compound	space group	system	functional	remark	result
Mg₂SiTe₄	I4̄2m	point defect Bi(Si), 1 out of 8	r2SCAN+D3(BJ)-ATM	-	total spin magnetic moment of the cell 1 μB; maximum atom-resolved spin moment 0.139 μB
cobalt aluminide	P2₁3	-	r2SCAN+rVV10	-	V/N 11.7 Å³/atom
Mg₃In	P6₃/mmc	point defect Ge(In), 1 out of 12	vdW-DF2	doubtful: it includes the strain energy of another functional's geometry	energy of substitution -0.03 eV
Ti₂NbPd₈(001)	C2/m	18.0 Å thin film	r²SCAN	-	surface energy per unit area 1.90 J/m2
ordered Zr₀.₅Ti₀.₅Au₃	C2/m	point defect Ti(Au)⁰ (next to 8 Au, 2 Ti and 2 Zr), 32-atom supercell, referenced to the pure elements	PET-OMAD-S (machine-learned potential)	-	formation energy 0.07 eV
BaYPt2P2	P-3m1	(11-20) surface, 6.2 Å film	r²SCAN	-	mean distance to the closest neighbouring atom 2.607 Å; film thickness (nucleus to nucleus) 4.639 Å; shortest interatomic contact 2.342 Å
IrS₂O₈	C2/m	point defect Cl(O) (site 1 of 3), 1 out of 24	LDA	doubtful: the cells may be in different spin or electronic states, so their differences needn't come from the stated change	total spin magnetic moment of the cell 0.241 μB; maximum atom-resolved spin moment 0.295 μB
PtCu₂(001)	I4₁/amd	5.6 Å thin film	r2SCAN+SOC	-	work function φ 5.28 eV